* AlNiTa in Imma, no. 74: DFT-r2SCAN volume dependence of the magnetic moment, ∂ln m/∂ln V 4.39, incompressibility K 202 GPa
* CuTaSe3 in Pnma: r²SCAN with spin–orbit coupling valence-band spin splitting 0.00 meV, valence-band spin-splitting strength α$_v$ 0.00 eV Å, conduction-band spin splitting Δ$_c$ 0.00 meV, conduction band spin splitting parameter α$_c$ 0.00 eV Å
* PuMgNa$_2$S$_4$ in P2/m, no. 10: DFT-r2SCAN minimum magnesium–sulfur bond distance d$_{min}$ 2.64 Å, minimum plutonium–sulfur bond distance d$_{min}$ 2.65 Å, minimum sodium–sulfur bond distance d$_{min}$ 2.87 Å
* Nb$_2$EuBa$_3$O$_9$ in P-3m1, no. 164: DFT-HSE06 computed minimum vertical gap between the valence and conduction bands 0.47 eV